Ag3Br2Cl2 [P-1], I substituting for Br, 1 in 10; DFT (r2SCAN); cell parameter a 4.048 Å; b-axis lattice constant 6.579 Å; lattice parameter c 6.769 Å; mean distance between the dopant and its 4 nearest neighbours 2.883 Å; relative change in mean atomic volume 1.087 %
trigonal ScPtGa [#157], substitutional Hg impurity at the Ga site (HgGa), 1 out of 9; DFT (r2SCAN); cell parameter a 7.241 Å; lattice parameter c 3.474 Å; mean distance between the dopant and its 10 nearest neighbours 2.951 Å; relative change in mean atomic volume 1.268 %
L12 TiIr3, substitutional W impurity at the Ir site (WIr), 16.7% W doping; DFT-PBEsol; cell parameter a 3.859 Å; mean distance between the dopant and its 12 nearest neighbours 2.729 Å; relative change in mean atomic volume 2.009 %
triclinic CdHgZnS3 [#1]; rev-vdW-DF2; cell parameter a 4.109 Å; b-axis lattice constant 6.597 Å; lattice parameter c 10.02 Å
L10 NiFe, substitutional Sn impurity at the Ni site (SnNi), 25% Sn doping; DFT-PBEsol; cell parameter a 2.509 Å; lattice parameter c 3.799 Å; mean distance between the dopant and its 12 nearest neighbours 2.569 Å; relative change in mean atomic volume 10.88 %
triclinic V2Pd8As [#2]; DFT (r2SCAN); cell parameter a 4.130 Å; b-axis lattice constant 5.403 Å; lattice parameter c 8.167 Å
cubic MnRhPtAl [#216]; DFT-PBEsol; cell parameter a 6.039 Å; calculated density 11.46 g/cc; average nearest-neighbour interatomic distance 2.615 Å; separation of the closest pair of atoms 2.615 Å
Heusler VNi2Al, substitutional Zn impurity at the Al site (Zn_{Al}), 1 out of 8; DFT (r2SCAN); cell parameter a 5.744 Å; mean distance between the dopant and its 8 nearest neighbours 2.526 Å; relative change in mean atomic volume -0.232 %
triclinic AuAsS4 [#2]; r2SCAN+D3(BJ); cell parameter a 5.783 Å; b-axis lattice constant 7.122 Å; lattice parameter c 8.033 Å
Cu2CdSiS2Se2 [Fmm2], Cl substituting for Se, 1 in 8; DFT (r2SCAN); cell parameter a 8.120 Å; b-axis lattice constant 7.924 Å; lattice parameter c 10.47 Å; mean distance between the dopant and its 4 nearest neighbours 2.888 Å; relative change in mean atomic volume 1.862 %
monoclinic Sn3GeSSe7 [#8], substitutional Te impurity at the Se site (TeSe) (site 6 of 7), 1 out of 21; r2SCAN+D3(BJ); cell parameter a 14.02 Å; b-axis lattice constant 3.762 Å; lattice parameter c 13.02 Å; mean distance between the dopant and its 3 nearest neighbours 2.878 Å; relative change in mean atomic volume 1.349 %
orthorhombic AgInHfS4 [#74]; DFT (r2SCAN); cell parameter a 7.491 Å; b-axis lattice constant 7.606 Å; lattice parameter c 11.05 Å